Crystal & System & Functional & Remark & Result \\
\hline
thermal ALD, film: RuAl, starting surface: RuAl(100), Al-terminated, pulse sequence: RuO₄, Al(CH₃)₂Cl, H₂ & doses: 10 Pa for 2 s then 100 Pa for 10 s then 100 Pa for 10 s, with 5 s purges & a mean-field microkinetic model on RPBE//rev-vdW-DF2 (worse than guessing on published processes) & this model missed its lab check; saturation is unsure, as dense layers rebuild the surface; no growth of RuAl, with solid Al2O3 favoured; that may be false, as this functional puts deposition too far uphill & net Al growth per cycle (100 °C) 0.00 atoms/nm²; net Ru growth per cycle (100 °C) 0.00 atoms/nm²; net Al growth per cycle (200 °C) 0.00 atoms/nm²; net Ru growth per cycle (200 °C) 0.00 atoms/nm² \\
thermal ALD of TiAl on Al-terminated γ-TiAl(110) from Ti(CH3)Cl3, then Al(CH3CH(CH2)CH3)3 & doses: 10 Pa for 2 s then 100 Pa for 10 s, with 5 s purges & a mean-field microkinetic model on optB88-vdW//rev-vdW-DF2 (worse than guessing on published processes) & this model missed its lab check; growth from the precursor alone may be false; the model has no sink for the precursor's carbon, so any that stays limits growth; saturation is unsure, as dense layers rebuild the surface; self-limited growth, off the film's composition, with solid TiC favoured; the precursor alone deposits more if its residues can form a compound; may be a numerical spike; growth that counts as self-limited may still rise with the dose & net Al growth per cycle (400 °C) 3.9 atoms/nm²; net Ti growth per cycle (400 °C) 1.3 atoms/nm² \\
thermal ALD of Al3Ta on Al-terminated Al3Ta(110) from Ta((CH3)3CN)(N(CH3)2)3, then Al(CH3)2Cl, then H2 & doses: 10 Pa for 2 s then 100 Pa for 10 s then 100 Pa for 10 s, with 5 s purges & a mean-field microkinetic model on rev-vdW-DF2 (worse than guessing on published processes) & this model missed its lab check; growth from the precursor alone may be false; the model has no sink for the precursor's carbon, so any that stays limits growth; no growth of Al3Ta, with solid TaC favoured; that may be false, as this functional puts deposition too far uphill; not yet steady & net Al growth per cycle (200 °C) 0.00 atoms/nm²; net Ta growth per cycle (200 °C) 0.00 atoms/nm² \\
thermal ALD of IrAl on Al/Ir-terminated IrAl(110) from IrH(PF3)4, then AlCl3, then H2 & doses: 10 Pa for 2 s then 100 Pa for 10 s then 100 Pa for 10 s, with 5 s purges & a mean-field microkinetic model on optB88-vdW//rev-vdW-DF2 (worse than guessing on published processes) & this model missed its lab check; growth from the precursor alone may be false; no growth of IrAl, with solid AlF3 favoured; that may be false, as this functional puts deposition too far uphill; not yet steady & net Al growth per cycle (100 °C) 0.00 atoms/nm²; net Ir growth per cycle (100 °C) 0.00 atoms/nm² \\